monoclinic RbLiY2O4 (P2/m); r²SCAN; volume 15 Å³/atom